DFT results

We ran DFT (PBEsol) on Ba10AsP5 [Amm2] (remark: doubtful: the cell and its end members may not have kept one structure) and found that its energy relative to the composition-weighted average of Ba₅As₃ and Ba₅P₃ in their P63/mcm forms is 1.236 meV per atom.